Si(100)-(2×1):H with one H on each dimer atom, etch step Br2(g) → Br (on its neighbour Si) + Br (on the site's own Si), with the surface's Si-Si parted (the first reaction of Br2 near the Si-Si back bond of (*Si)2(*SiH)SiH), 1.18 nm² cell; r2SCAN+rVV10 (remark: not checked against measurements); ΔE_ads before reaction (negative if bound) -0.36 eV; energy of reaction, separated reactants to product -2.66 eV
hydroxylated α-cristobalite SiO₂(101) with 4.9 single silanols per nm², reaction O-H* + SiH(NMe2)3 → O-SiH(NMe2)2* + HNMe2 (first ligand exchange), 1.63 nm² cell; HSE06-D3(BJ)//r2SCAN+rVV10 (remark: not checked against measurements); adsorption energy of the reactant before it reacts (negative values mean binding) -1.00 eV; overall reaction energy, from separated reactants to separated products -1.25 eV; overall reaction energy at the best site found, separated reactants to separated products -1.25 eV; product-complex energy relative to the separated reactants (products adsorbed, not yet desorbed) -1.53 eV; desorption energy of the volatile product 0.27 eV